Simulation summary

1. BaNiO3 [P63mc], +3% uniaxial strain along [11-20], other dimensions held: r2SCAN (remark: doubtful) calculated VBM–CBM gap 1.69 eV
2. trigonal Ga₄Al₂As₃P₃ [P3m1]: HSE06 calculated VBM–CBM gap 1.82 eV